| compound | system | theory | remark | result |
|---|---|---|---|---|
| reaction Al(CH3)* → Al* + CH3* on Al/Rh-terminated RhAl(110) precovered with 4.0 Cl per nm² | 1.01 nm² cell | harmonic transition-state theory on RPBE//rev-vdW-DF2 | the barrier may be too high, as the path starts above the reactants' lowest state | log10 of the forward rate constant in s⁻¹ (200 °C) -11.2; log10 of the forward rate constant in s⁻¹ (300 °C) -7.1; log10 of the forward rate constant in s⁻¹ (400 °C) -4.3 |
| reaction Ru(dmpd)2* + H* → Ru(dmpd)* + Hdmpd* on Ru(0001) precovered with 10.1 H per nm² | 1.59 nm² cell, Hdmpd: 2,4-dimethyl-1,3-pentadiene, dmpd: 2,4-dimethylpentadienyl | harmonic transition-state theory on RPBE//rev-vdW-DF2 | the barrier may be far too high, as the path may not begin at the reactant's lowest pose; the layer rearranges into a higher form than its reference, and a lower one may exist; the search may have missed a lower arrangement of the layer; the path may rise further; a lower path may have been missed; only an estimate, as no saddle converged; may be too fast, as any rise to the separated fragments isn't counted | log10 of the forward rate constant in s⁻¹ (200 °C, per site at unit coverages) -4.6; log10 of the forward rate constant in s⁻¹ (300 °C, per site at unit coverages) -1.7; log10 of the forward rate constant in s⁻¹ (400 °C, per site at unit coverages) 0.4 |
| the reaction cyclo[CH(SiI)CHCHCHCH]* → (Cp)* + SiI* on Co/Si-terminated CoSi2(110) | - | harmonic transition-state theory on r2SCAN+rVV10//rev-vdW-DF2 | the same calculation in rev-vdW-DF2 missed its lab check on barriers | log10 of the forward rate constant in s⁻¹ (200 °C) 5.6; log10 of the forward rate constant in s⁻¹ (300 °C) 7.1; log10 of the forward rate constant in s⁻¹ (400 °C) 8.2; log10 of the backward rate constant in s⁻¹ (300 °C, per site at unit coverages) 2.6 |
| reaction H2* → 2 H* on Ru/Si-terminated CsCl-type RuSi(110) precovered with 8.2 Cl per nm² | 0.97 nm² cell | harmonic transition-state theory on r2SCAN+rVV10//rev-vdW-DF2 | the same calculation in rev-vdW-DF2 missed its lab check on clean surfaces' barriers; the layer rearranges into a higher form than its reference, and a lower one may exist; the layer has a lower arrangement that the search missed; the surface itself rearranges; the search may have missed a lower arrangement of the layer | log10 of the forward rate constant in s⁻¹ (200 °C) 6.1; log10 of the forward rate constant in s⁻¹ (300 °C) 7.2; log10 of the forward rate constant in s⁻¹ (400 °C) 8.1 |
| reaction MoCp2Cl2* → MoCpCl2* + (Cp)* on Mo(110) precovered with 11.4 H per nm² | 1.75 nm² cell | harmonic transition-state theory on RPBE//rev-vdW-DF2 | an adsorbed state may be short-lived; DFT didn't follow the whole path; may be too fast, as any rise to the separated fragments isn't counted | log10 of the forward rate constant in s⁻¹ (200 °C) -5.0; log10 of the forward rate constant in s⁻¹ (300 °C) -1.9; log10 of the forward rate constant in s⁻¹ (400 °C) 0.2 |
| CHCC(O)CHCHCC* dissociation to CHCCCHCHCC* + O* at the (100) surface of rhodium | - | harmonic transition-state theory on optB88-vdW//rev-vdW-DF2 | the same calculation in rev-vdW-DF2 missed its lab check on barriers | log10 of the forward rate constant in s⁻¹ (200 °C) 1.0; log10 of the forward rate constant in s⁻¹ (300 °C) 3.1; log10 of the forward rate constant in s⁻¹ (400 °C) 4.6; log10 of the backward rate constant in s⁻¹ (300 °C, per site at unit coverages) 1.3 |
| the reaction SiH3N(CH3)2* → N(CH3)2* + SiH3* on Si-terminated C54-TiSi2(111) precovered with 8.8 CH3 per nm² | 1.36 nm² cell | harmonic transition-state theory on optB88-vdW//rev-vdW-DF2 | the same calculation in rev-vdW-DF2 missed its lab check on clean surfaces' barriers; the surface itself rearranges; an adsorbed state may be short-lived; it may split as it lands; the barrier may be far too high, as the path may not begin at the reactant's lowest pose; the layer rearranges into a higher form than its reference, and a lower one may exist; may include a further rebuilding of the surface; the barrier may be far too high, as the top wasn't joined to the reactant; no saddle, as the path falls straight to the products; may be too fast, as any rise to the separated fragments isn't counted | log10 of the forward rate constant in s⁻¹ (200 °C) -16.6; log10 of the forward rate constant in s⁻¹ (300 °C) -12.1; log10 of the forward rate constant in s⁻¹ (400 °C) -8.9 |
| transfer of the cyclo[CCHCHCHCH] ligand from adsorbed Ni(cyclo[CCHCHCHCH])(CH<sub>2</sub>CHCH<sub>2</sub>) to the Al/Ni-terminated NiAl(110) surface to leave adsorbed Ni(CH<sub>2</sub>CHCH<sub>2</sub>) | - | harmonic transition-state theory on r2SCAN+rVV10//rev-vdW-DF2 | the same calculation in rev-vdW-DF2 missed its lab check on barriers; an adsorbate's ring lies on the surface, and has nearly left its metal | log10 of the forward rate constant in s⁻¹ (200 °C) 5.2; log10 of the forward rate constant in s⁻¹ (300 °C) 6.7; log10 of the forward rate constant in s⁻¹ (400 °C) 7.7 |
| Al(CH<sub>3</sub>)I* → Al(CH<sub>3</sub>)* + I* on θ-CuAl<sub>2</sub>(101) (Al/Cu-terminated) | - | harmonic transition-state theory on RPBE//rev-vdW-DF2 | - | log10 of the forward rate constant in s⁻¹ (200 °C) 10.0; log10 of the forward rate constant in s⁻¹ (300 °C) 10.4; log10 of the forward rate constant in s⁻¹ (400 °C) 10.8; log10 of the backward rate constant in s⁻¹ (300 °C, per site at unit coverages) 8.5 |
| H loss from cyclo[C(CH<sub>3</sub>)CCCHCH(O)]* to the surface, giving cyclo[C(CH<sub>2</sub>)CCCHCH(O)]* + H*, on Ir(100) | - | harmonic transition-state theory on optB88-vdW//rev-vdW-DF2 | the same calculation in rev-vdW-DF2 missed its lab check on barriers | log10 of the forward rate constant in s⁻¹ (200 °C) 5.6; log10 of the forward rate constant in s⁻¹ (300 °C) 6.9; log10 of the forward rate constant in s⁻¹ (400 °C) 7.8; log10 of the backward rate constant in s⁻¹ (300 °C, per site at unit coverages) 6.0 |
| the reaction RuCl4* + Al* → RuCl3* + AlCl* on Al-terminated RuAl(100) precovered with 14.9 Al per nm² | 1.07 nm² cell | harmonic transition-state theory on rev-vdW-DF2 | this method missed its lab check on clean surfaces' barriers; an adsorbed state may be short-lived; the layer is metastable; the barrier may be too low, as DFT didn't follow the whole path; only an estimate, as no saddle converged; may be too fast, as any rise to the separated fragments isn't counted; further bonds break past the saddle | log10 of the forward rate constant in s⁻¹ (200 °C, per site at unit coverages) 5.5; log10 of the forward rate constant in s⁻¹ (300 °C, per site at unit coverages) 6.8; log10 of the forward rate constant in s⁻¹ (400 °C, per site at unit coverages) 7.8 |
| CH<sub>3</sub>CH(ads) → CH<sub>3</sub>(ads) + CH(ads) on Mo/Si-terminated t-MoSi<sub>2</sub>(110) | - | harmonic transition-state theory on r2SCAN+rVV10//rev-vdW-DF2 | the same calculation in rev-vdW-DF2 missed its lab check on barriers | log10 of the forward rate constant in s⁻¹ (200 °C) 3.4; log10 of the forward rate constant in s⁻¹ (300 °C) 5.1; log10 of the forward rate constant in s⁻¹ (400 °C) 6.3; log10 of the backward rate constant in s⁻¹ (300 °C, per site at unit coverages) -0.3 |
| elementary step SiHCl<sub>3</sub>* → SiHCl<sub>2</sub>* + Cl* on CoSi(100) (Co/Si termination, CH<sub>2</sub>CHCH<sub>2</sub> precoverage 3.4 nm⁻²) | 1.17 nm² cell | harmonic transition-state theory on optB88-vdW//rev-vdW-DF2 | the same calculation in rev-vdW-DF2 missed its lab check on clean surfaces' barriers; the layer rearranges into a higher form than its reference, and a lower one may exist; the barrier may be too high, as the path starts above the reactants' lowest state; the barrier may be too low, as DFT didn't follow the whole path | log10 of the forward rate constant in s⁻¹ (200 °C) 4.2; log10 of the forward rate constant in s⁻¹ (300 °C) 5.7; log10 of the forward rate constant in s⁻¹ (400 °C) 6.7; log10 of the backward rate constant in s⁻¹ (300 °C, per site at unit coverages) 2.8 |
| reaction Ni(dmap)* → Ni(CH3N(CH3)CH2C(CH3)O)* + H* on Al-terminated Ni2Al3(10-11) | dmap: 1-dimethylamino-2-propoxide | harmonic transition-state theory on rev-vdW-DF2 | this method missed its lab check on barriers | log10 of the forward rate constant in s⁻¹ (200 °C) -0.5; log10 of the forward rate constant in s⁻¹ (300 °C) 1.9; log10 of the forward rate constant in s⁻¹ (400 °C) 3.7; log10 of the backward rate constant in s⁻¹ (300 °C, per site at unit coverages) 4.3 |
| reaction ZrCl<sub>4</sub>* + AlI<sub>3</sub>* → AlClI<sub>3</sub>* + ZrCl<sub>3</sub>* on Al-terminated D023-ZrAl<sub>3</sub>(110) | - | harmonic transition-state theory on RPBE//rev-vdW-DF2 | a lower path, on which other bonds change too, may exist; a much lower path may exist; further bonds break past the saddle | log10 of the forward rate constant in s⁻¹ (200 °C, per site at unit coverages) -10.1; log10 of the forward rate constant in s⁻¹ (300 °C, per site at unit coverages) -6.0; log10 of the forward rate constant in s⁻¹ (400 °C, per site at unit coverages) -3.1; log10 of the backward rate constant in s⁻¹ (300 °C, per site at unit coverages) 4.4 |
| Ni(CH<sub>2</sub>CHCH<sub>2</sub>)<sub>2</sub>* → Ni(CH<sub>2</sub>CHCH<sub>2</sub>)* + CH<sub>2</sub>CHCH<sub>2</sub>* on the Ni/Si-terminated NiSi(111) surface with 7.8 preadsorbed Ni atoms/nm² | 1.16 nm² cell | harmonic transition-state theory on r2SCAN+rVV10//rev-vdW-DF2 | the same calculation in rev-vdW-DF2 missed its lab check on clean surfaces' barriers; an adsorbed state may be short-lived; the barrier may be far too high, as the path may not begin at the reactant's lowest pose; may be too fast, as any rise to the separated fragments isn't counted | log10 of the forward rate constant in s⁻¹ (200 °C) 7.7; log10 of the forward rate constant in s⁻¹ (300 °C) 8.6; log10 of the forward rate constant in s⁻¹ (400 °C) 9.2 |
| AlH(CH<sub>3</sub>)<sub>2</sub>(ads) → AlH(CH<sub>3</sub>)(ads) + CH<sub>3</sub>(ads) on Al<sub>3</sub>Ta(110) (Al termination, Ta precoverage 17.9 nm⁻²) | 1.4 nm² cell | harmonic transition-state theory on RPBE//rev-vdW-DF2 | it may split as it lands; the barrier may be too high, as the path starts above the reactants' lowest state; further bonds break past the saddle | log10 of the forward rate constant in s⁻¹ (200 °C) 10.7; log10 of the forward rate constant in s⁻¹ (300 °C) 11.1; log10 of the forward rate constant in s⁻¹ (400 °C) 11.4 |
| elementary step acac* + HCOOH* -> Hacac* + HCOO* on the Cu(111) surface | Hacac: acetylacetone (enol), acac: acetylacetonate | harmonic transition-state theory on rev-vdW-DF2 | this method missed its lab check on barriers; no saddle, as the path falls straight to the products | log10 of the forward rate constant in s⁻¹ (200 °C, per site at unit coverages) 11.4; log10 of the forward rate constant in s⁻¹ (300 °C, per site at unit coverages) 11.2; log10 of the forward rate constant in s⁻¹ (400 °C, per site at unit coverages) 11.0; log10 of the backward rate constant in s⁻¹ (300 °C, per site at unit coverages) 7.2 |
| reaction SiH3N(CH3)2* → N(CH3)2* + SiH3* on Ni-terminated δ-Ni2Si(100) (axes b < a < c) precovered with 13.4 Si per nm² | 1.05 nm² cell | harmonic transition-state theory on RPBE//rev-vdW-DF2 | the surface itself rearranges; may be too fast, as any rise to the separated fragments isn't counted; the reactant is unbound in this method, so this means little | log10 of the forward rate constant in s⁻¹ (200 °C) 7.5; log10 of the forward rate constant in s⁻¹ (300 °C) 8.4; log10 of the forward rate constant in s⁻¹ (400 °C) 9.1 |
| the reaction Mo(N(CH3)2)4* → Mo(CH3NCH2)(N(CH3)2)3* + H* on Si-terminated Mo5Si3(110) | - | harmonic transition-state theory on optB88-vdW//rev-vdW-DF2 | the same calculation in rev-vdW-DF2 missed its lab check on barriers | log10 of the forward rate constant in s⁻¹ (200 °C) 3.5; log10 of the forward rate constant in s⁻¹ (300 °C) 5.2; log10 of the forward rate constant in s⁻¹ (400 °C) 6.4; log10 of the backward rate constant in s⁻¹ (300 °C, per site at unit coverages) 3.4; log10 of the reaction probability per collision from the gas (300 °C) 0.0 |
| reaction AlH(CH3)2* → Al(CH3)2* + H* on Al-terminated γ-TiAl(110) precovered with 3.7 CH3CH(CH3)O per nm² | 1.37 nm² cell | harmonic transition-state theory on rev-vdW-DF2 | this method missed its lab check on clean surfaces' barriers; an adsorbed state may be short-lived; the layer rearranges into a higher form than its reference, and a lower one may exist; the search may have missed a lower arrangement of the layer; the barrier may be far too high, as the top wasn't joined to the reactant; no saddle, as the path falls straight to the products; further bonds break past the saddle | log10 of the forward rate constant in s⁻¹ (200 °C) 7.5; log10 of the forward rate constant in s⁻¹ (300 °C) 8.4; log10 of the forward rate constant in s⁻¹ (400 °C) 9.1 |
| the reaction Hf(N(CH3)2)3* → Hf(N(CH3)2)2* + N(CH3)2* on Hf/N-terminated HfN(100) | - | harmonic transition-state theory on RPBE//rev-vdW-DF2 | - | log10 of the forward rate constant in s⁻¹ (200 °C) 3.7; log10 of the forward rate constant in s⁻¹ (300 °C) 5.4; log10 of the forward rate constant in s⁻¹ (400 °C) 6.6; log10 of the backward rate constant in s⁻¹ (300 °C, per site at unit coverages) 5.4 |
| reaction Si2H6* → 2 SiH3* on Si-terminated IrSi(011) (axes b < a < c) precovered with 2.5 CH2CHCH2 per nm² | 1.57 nm² cell | harmonic transition-state theory on RPBE//rev-vdW-DF2 | it may split as it lands; the path may rise further; only an estimate, as no saddle converged; the reactant is unbound in this method, so this means little | log10 of the forward rate constant in s⁻¹ (200 °C) -0.4; log10 of the forward rate constant in s⁻¹ (300 °C) 1.5; log10 of the forward rate constant in s⁻¹ (400 °C) 2.9 |
| the reaction HfCpCl* → HfCl* + (Cp)* on Si-terminated HfSi(210) (axes b < c < a) | - | harmonic transition-state theory on rev-vdW-DF2 | this method missed its lab check on barriers; a much lower path may exist | log10 of the forward rate constant in s⁻¹ (200 °C) -8.0; log10 of the forward rate constant in s⁻¹ (300 °C) -4.2; log10 of the forward rate constant in s⁻¹ (400 °C) -1.5; log10 of the backward rate constant in s⁻¹ (300 °C, per site at unit coverages) 8.6 |